Calculated properties

Compound	Space group	System	Functional	Remark	Result
antimony telluride	R3̄m, No. 166	tetradymite structure, uniaxial tensile stress along [21̄1̄0]	r²SCAN+rVV10	past the first instability in r2SCAN+rVV10	gap between the layers (at 7.5% tensile strain) 2.813 Å; gap between the layers (at 10% tensile strain) 2.749 Å; gap between the layers (at 12.5% tensile strain) 2.652 Å; gap between the layers (at 13.8% tensile strain) 2.586 Å; gap between the layers (at 15% tensile strain) 2.532 Å; gap between the layers (at 17.5% tensile strain) 2.453 Å
tin monoxide	P4/nmm, No. 129	litharge structure, in tension along [001], other stresses relaxed	r²SCAN+rVV10	-	gap between the layers (at 13.1% tensile strain) 3.061 Å; gap between the layers (at 13.8% tensile strain) 3.088 Å; gap between the layers (at 15% tensile strain) 3.146 Å; gap between the layers (at 17.5% tensile strain) 3.261 Å; gap between the layers (at 20% tensile strain) 3.377 Å